Formula; Symmetry; Theory; Energy relative to the composition-weighted average of RbIBr2 and RbICl2 in their R-3m forms [meV atom⁻¹]
Rb2I2Br3Cl; R3m, #160; RPA@r2SCAN; 2.921